Simulation summary

tetragonal (P42/nmc) HfO2 with Al on 12.5% of the cation sites and compensating vacancies on 3.12% of the O sites, with the dopants clustered on neighbouring sites, variable-cell relaxation to zero stress, Hf28Al4O62 supercell by DFT-r2SCAN (remark: the same calculation in r2SCAN+rVV10 missed its lab check; the tetragonal cell is distorted, and is tetragonal only on average) → ⟨ε^S⟩, static relative permittivity 26.7, smallest principal component of the clamped static dielectric tensor 17.6, middle principal static relative permittivity at fixed strain 27.1, highest principal static relative permittivity at constant strain 35.3
tetragonal (P42/nmc) ZrO2 with N on 1.56% of the anion sites and F on 1.56% of the anion sites, variable-cell relaxation to zero stress, Zr32O62NF supercell by DFT (LDA) (remark: the same calculation in r2SCAN+rVV10 missed its lab check) → ⟨ε^S⟩, static relative permittivity 40.5, smallest principal component of the clamped static dielectric tensor 20.6, middle principal static relative permittivity at fixed strain 49.1, highest principal static relative permittivity at constant strain 51.9
charge-compensated Mn-doped tetragonal Hf0.5Zr0.5O2 (P42/nmc) with Mn on 3.12% of cation sites and vacancies on 1.56% of O sites, relaxed lattice parameters and positions (zero stress), one Zr16Hf15MnO63 SQS, no configurational averaging by r²SCAN+rVV10 (remark: this method missed its lab check) → ⟨ε^S⟩, static relative permittivity 60.4, smallest principal component of the clamped static dielectric tensor 18.9, middle principal static relative permittivity at fixed strain 71.8, highest principal static relative permittivity at constant strain 90.5
polar Pca2₁ Hf0.5Zr0.5O2 with cation-site Y and anion-site F fractions of 6.25% and 3.12% respectively, relaxed lattice parameters and positions (zero stress), one Hf15Zr15Y2O62F2 SQS, no configurational averaging by DFT-HSE06 → ⟨ε^S⟩, static relative permittivity 22.3, static dielectric constant along the long a axis at fixed strain 19.3, static dielectric constant along b at fixed strain 23.7, static dielectric constant along the polar c axis at fixed strain 23.7
Sc- and Mo-codoped o-ZrO2 (Pca2₁), Sc at 6.25% and Mo at 3.12% of the cation sublattice, relaxed lattice parameters and positions (zero stress), one Zr29Sc2MoO64 SQS, no configurational averaging by r²SCAN+rVV10 → ⟨ε^S⟩, static relative permittivity 26.3, static dielectric constant along the long a axis at fixed strain 21.7, static dielectric constant along b at fixed strain 28.1, static dielectric constant along the polar c axis at fixed strain 29.2
dual cation-doped m-HfO2 (P21/c) with Gd on 6.25% and Ti on 3.12% of cation sites and charge-compensating vacancies on 1.56% of O sites, relaxed lattice parameters and positions (zero stress), one Hf29Gd2TiO63 SQS, no configurational averaging by r²SCAN+rVV10 → ⟨ε^S⟩, static relative permittivity 17.5, smallest principal component of the clamped static dielectric tensor 14.9, middle principal static relative permittivity at fixed strain 18.1, highest principal static relative permittivity at constant strain 19.7
Ge-doped polar orthorhombic (Pca2_1) Hf0.5Zr0.5O2 with Ge on 3.12% of the cation sites and uncompensated vacancies on 3.12% of the O sites, relaxed lattice parameters and positions (zero stress), one Zr16Hf15GeO62 SQS, no configurational averaging by DFT-PBEsol (remark: not checked against measurements) → ⟨ε^S⟩, static relative permittivity 24.8, ε∞ (mean) 5.61, static dielectric constant along the long a axis at fixed strain 21.3, static dielectric constant along b at fixed strain 27.3, static dielectric constant along the polar c axis at fixed strain 25.8
charge-compensated Y-doped tetragonal Hf0.5Zr0.5O2 (P42/nmc) with Y on 12.5% of cation sites and vacancies on 3.12% of O sites, film constrained in plane to the (111) net of the polar phase, biaxially strained by -2%, own lowest-energy orientation, alloy modeled by one Hf14Zr14Y4O62 SQS by r²SCAN+rVV10 (remark: this method missed its lab check; linear only in small fields; functionals disagree widely) → ⟨ε^S⟩, static relative permittivity 35.8, static εzz at fixed strain, z along the film normal and the fourfold axis at about 55° to z 52.9, smallest principal component of the clamped static dielectric tensor 23.2, middle principal static relative permittivity at fixed strain 30.6, highest principal static relative permittivity at constant strain 53.7